Simulation summary

GLLB-SC predicts that GaCuSi2O6 (R3) (pressure: 5 GPa) (remark: doubtful) has a hole effective mass mh* harmonically averaged over directions of 4.375 m0.
PET-OMAD-S (machine-learned potential) gives Y2NbVO8 (I-4m2) an atomic volume of 13.8 Å^3/atom.
SCAN0 predicts that CdCu2O4 (I41/a) (-1.5% biaxial strain parallel to (001)) has a calculated direct band gap of 2.689 eV.
HSE06 hybrid DFT gives Hf3GeSn2 (P3m1) a DOS near EF (about ±0.4 eV) of 0.616 states/eV per atom.